{"formula": "complex of O_Te and an adjacent in-plane V_Te in a free-standing 2H-phase MoTe2 monolayer", "xc": "rev-vdW-DF2", "remark": "not checked against measurements", "pairing energy for neutral pair from neutral constituents (positive means attraction) [eV]": 0.07}
{"formula": "tetragonal Al3Ta", "sg": "I4/mmm, no. 139", "case": "V_Al–V_Ta complex, D0_22 structure", "xc": "r2SCAN", "remark": "not checked against measurements", "pairing energy for Al vacancy and Ta vacancy (positive means attraction) [eV]": 0.18}
{"formula": "free-standing 2H-MoS2 ML with Pt at one Mo site and an H atom adsorbed beside it", "xc": "rev-vdW-DF2", "remark": "not checked against measurements", "pairing energy for neutral pair from neutral constituents (positive means attraction) [eV]": 2.23}
{"formula": "Sn on W's site beside a vacancy of S in free-standing monolayer 2H-WS2", "xc": "rev-vdW-DF2", "remark": "not checked against measurements", "pairing energy for neutral pair from neutral constituents (positive means attraction) [eV]": 1.32}
{"formula": "cubic Al3Lu", "sg": "Pm-3m, no. 221", "case": "V_Al–V_Lu complex", "xc": "RPBE", "remark": "not checked against measurements", "pairing energy for Al vacancy and Lu vacancy (positive means attraction) [eV]": 0.01}
{"formula": "cubic LiAl", "sg": "Fd-3m, no. 227", "case": "substitutional Li on the Al sublattice paired with a single Al vacancy", "xc": "PBEsol", "remark": "not checked against measurements; its lowest form is Li vacancy plus 2 × Li on Al's site", "pairing energy for Li vacancy and 2 × Li on Al's site (positive means attraction) [eV]": -0.33}
{"formula": "tetragonal Pt2Si", "sg": "I4/mmm, no. 139", "case": "substitutional Pt on the Si sublattice paired with a single Si vacancy", "xc": "RPBE", "remark": "not checked against measurements", "pairing energy for Si vacancy and Pt on Si's site (positive means attraction) [eV]": -0.15}
{"formula": "trigonal Pt2Al3", "sg": "P-3m1, no. 164", "case": "substitutional Pt on the Al sublattice paired with a single Al vacancy", "xc": "r2SCAN", "remark": "not checked against measurements; its lowest form is 2 × Al vacancy plus Pt interstitial", "pairing energy for 2 × Al vacancy and Pt interstitial (positive means attraction) [eV]": 0.83}
{"formula": "Zn on B's site beside a vacancy of N in free-standing monolayer h-BN", "xc": "HSE06", "remark": "not checked against measurements", "pairing energy for neutral pair from neutral constituents (positive means attraction) [eV]": 6.89}
{"formula": "Mn on W's site beside a vacancy of Se in free-standing monolayer 2H-WSe2", "xc": "HSE06", "remark": "not checked against measurements", "pairing energy for neutral pair from neutral constituents (positive means attraction) [eV]": 1.04}
{"formula": "vacancy of S beside a vacancy of S in the same plane in free-standing monolayer MoSSe (Janus 2H)", "xc": "rev-vdW-DF2", "remark": "the same atoms are lower as another defect; not checked against measurements", "pairing energy for neutral pair from neutral constituents (positive means attraction) [eV]": 0.04}
{"formula": "a vacancy of Se beside a vacancy of Se across the layer in free-standing monolayer SnSe (puckered)", "xc": "HSE06", "remark": "depends on the cell's size; not checked against measurements", "pairing energy for neutral pair from neutral constituents (positive means attraction) [eV]": 0.53}